{"formula": "MgCaZnO3", "sg": "P3m1", "xc": "DFT (PBEsol)", "theoretical E_g^dir [eV]": 1.875}
{"formula": "GeSiO4", "sg": "Cmmm", "case": "using the SnSiO4 cell parameters", "xc": "revPBE", "theoretical E_g^dir [eV]": 1.243}